Computed values

Task: estimate the PBEsol result for cubic Ba2IrZnSe6 (barium iridium zinc selenide) (Fm-3m, no. 225).
Answer: DOS within ~0.2 eV of EF 1.417 states/eV per atom, C11 91.88 GPa, C12 48.75 GPa and C44 -9.52 GPa

Q: What does HSE06 give for vacancy-ordered double perovskite Rb2MoBr6?
A: The computed band-gap energy is 0.0 eV.

Q: What does r2SCAN give for PbGe9 (I-4m2) (+0.5% biaxial strain in the (100) plane)?
A: The volume is 25 Å³/atom.

Q: What does r2SCAN give for CsLiTeBr4Cl2 (C2) (remark: doubtful)?
A: The orientationally averaged effective hole mass (harmonic average) is 5.068 m0.

Task: estimate the r2SCAN result for monoclinic ordered Ba2CaSn0.5Ge0.5Te4 (C2/m, no. 12) (+3% shear deformation between [001] and [010]) (remark: doubtful).
Answer: orientationally averaged effective hole mass (harmonic average) 0.834 m0

Q: What does PBE0 give for rhombohedral HgTlN3O6 (R3, no. 146)?
A: The computed Eg^dir is 4.407 eV.

Task: estimate the PBEsol result for orthorhombic Fe3Ni intermetallic (Cmmm, no. 65).
Answer: unit-cell parameter a 2.853 Å, lattice constant b 3.892 Å, c-axis lattice parameter 7.831 Å, calculated density 8.640 g/cc and mean nearest-neighbour (NN) spacing 2.409 Å

Task: estimate the r2SCAN result for Sc2MnCuSi4 (Amm2) (-2.4% biaxial strain in the (001) plane).
Answer: volume 14 Å³/atom

Task: estimate the LAK result for rutile-type TaO2 (remark: doubtful: it includes the strain energy of another functional's geometry).
Answer: ΔEf -2.9 eV/atom

Q: What does HSE06 give for CuCrCl3Br (P1) (remark: not the ground state)?
A: The magnetic moment per atom is 0.0 μB/atom.

Q: What does PBEsol give for monoclinic AuAg2Sn4 intermetallic (C2/m, no. 12)?
A: The computed band-gap energy is 0.0 eV.

Q: What does HSE06 give for monoclinic Y5Se7 (yttrium selenide) (C2/m, no. 12) (remark: doubtful: it includes the strain energy of another functional's geometry)?
A: The ΔEf is -2.1 eV/atom.

Q: What does HLE17 give for Ni4CuSe8 (F-43m)?
A: The DOS within ~0.4 eV of EF is 0.627 states/eV per atom.

Q: What does RPA@r2SCAN give for tetragonal ordered Sn0.25Ge0.5Si0.25C (I-42m, no. 121)?
A: The total-energy difference E − E(ordered I-4) is -13.77 meV per atom.

Q: What does PET-OMAD-S (machine-learned potential) give for trigonal InBNSb (P3m1, no. 156) (remark: doubtful: it includes the strain energy of another functional's geometry)?
A: The ΔEf is 0.2 eV/atom.

Task: estimate the MACE-MPA-0 (machine-learned potential) result for tetragonal Y4Pd3Pt intermetallic (P4/mmm, no. 123).
Answer: ΔEf -1.0 eV/atom

Q: What does HSE06+D3(BJ) give for SnS2 (R-3m) (at 4 GPa)?
A: The computed Eg^dir is 2.438 eV.
In experiments on SnS2 (CdI2 type, P-3m1) at ambient pressure, the smallest direct gap is 2.88 eV (single crystal, forbidden direct transitions, optical absorption).

Task: estimate the LDA result for Co2Hf3Ge4 (C2/m) (remark: doubtful: it includes the strain energy of another functional's geometry).
Answer: ΔEf -0.6 eV/atom

Task: estimate the PBEsol result for K2NiF4-type Ca2SiO4 (I4/mmm, no. 139).
Answer: C33 313.2 GPa, C44 105.5 GPa, Poisson's ratio (Hill) 0.235, aggregate compressional wave velocity VP 8.945 km/s, polycrystalline transverse sound velocity 5.263 km/s and θD^el 791.7 K

Task: estimate the SCAN result for cubic CaMnF6 (calcium manganese fluoride) (Fm-3m, no. 225).
Answer: magnetic moment per atom 0.4 μB/atom

Q: What does HSE06 give for orthorhombic Nb5Pb intermetallic (Cmmm, no. 65) (+1% equibiaxial strain in (010))?
A: The DOS within ~0.2 eV of EF is 0.636 states/eV per atom, the strain energy is 2.999 meV per atom and the ⟨σ∥⟩ (tension positive) is 2.422 GPa.

Task: estimate the r2SCAN result for δ-WC.
Answer: DOS within ~0.2 eV of EF 0.131 states/eV per atom

Task: estimate the PBEsol result for rhombohedral ordered Zn0.6Hg0.4Se0.2Te0.8 (R3m, no. 160).
Answer: ΔEf -0.3 eV/atom

Task: estimate the LAK result for rhombohedral YSc2Al2N5 (yttrium scandium aluminum nitride) (R3m, no. 160) (-1% equibiaxial strain in (0001)).
Answer: computed band-gap energy 0.7 eV